Computed values

| Compound | System | Method | Remark | Result |
|---|---|---|---|---|
| bare W(110) slab | reaction HfCp(NMe2)3 → Hf(C5H5)(NMe2)2* + NMe2* (HfCp(NMe2)3 = (cyclopentadienyl)tris(dimethylamido)hafnium) at a full inhibitor layer of acetic acid (bound by AcOH → C2H3O2* + ½ H2; 7.4 per nm²), less one molecule per cell,, simulation cell cross-section 1.48 nm² | rev-vdW-DF2//r2SCAN+rVV10 | not checked against measurements; from a constrained structure, not a true saddle; the inhibitors move aside, over an unknown barrier | ΔE‡ relative to the separated reactants 4.92 eV; energy barrier with respect to the adsorbed state 5.34 eV; change in transition-state energy on inhibition, inhibited minus uninhibited, most favourable site on each surface 7.30 eV |
| alpha-Al2O3 | F incorporated on the O sublattice adjacent to an Al vacancy, q = -1, S = 1/2, approximately C1 symmetry | HSE06 | - | total net spin on aluminum atoms -0.01 electrons; total net spin on fluorine atoms 0.00 electrons; total net spin on oxygen atoms 1.01 electrons |
| amorphous InGaZnO4 | In atom (neighbours O at 2.10, 2.10, 2.12, 2.22 and 2.33 Å; nearest metal Zn at 2.95 Å; 2.51 Å from the defect) at an O vacancy (charge +1; the missing O was bonded to 1 In and 3 Ga; nearest metals Ga at 2.0 Å, Ga at 2.3 Å, Ga at 2.4 Å, In at 2.5 Å and Ga at 3.7 Å) | HSE06 on r2SCAN geometries | a learned potential made the glass; it may ionize in a larger cell; this form is never the stable one in HSE06 | site-projected s spin magnetisation (PAW sphere) 0.004 electrons; p component of the local spin magnetization in the PAW sphere 0.002 electrons; net spin of d character in the atom's projector augmented-wave sphere 0.001 electrons |
| amorphous multicomponent oxide with In, Ga and Zn cations in a mole ratio of 3:1:1 | O atom (bonded to 3 In and 1 Ga at 1.99 to 2.24 Å), sample 4, generated by quenching, no defect introduced | HSE06 on r2SCAN geometries | such values missed their lab check; a learned potential made the glass | oxygen-17 quadrupolar coupling C_Q -1.49 MHz |